| formula | symmetry | system | method | remark | result |
|---|---|---|---|---|---|
| GaEt3 adsorbed on Ir(111), with a quarter layer of O in fcc hollows (2×2) | - | coverage 0.98 per nm², intact | r2SCAN+rVV10 | at best metastable, as a reacted form is lower in r2SCAN+rVV10 | total Bader charge summed over the adsorbate atoms, net of nuclear charge 0.27 e; change in work function on adsorption (ΔΦ) -0.87 eV |
| Mo3Si | Pm-3n | randomly placed Mo atoms on Si sites, 6.2 per 100 lattice sites, or 25% of the Si sites, atoms at rest, averaged over directions | r2SCAN + Kubo-Greenwood on PBEsol geometries | not checked against measurements | residual resistivity ρ_0 71.4 μΩ·cm; specific residual resistivity of the defects ρ_0/c 11 μΩ cm per % of sites |